First-principles data

Q: What does PBEsol on HSE06 geometries give for Coᵢ-Ge_Si in Si (charge +1, spin 1, about C2v symmetry, nucleus: Si with 4 Si at 2.35 to 2.36 Å, 4.52 Å from the atom with the most spin, mean of 4 alike) (remark: the isotropic part lacks core polarization)?
A: The isotropic ²⁹Si hyperfine parameter A_iso is -3.31 MHz and the b(²⁹Si) (A∥ = a + 2b) is -1.03 MHz.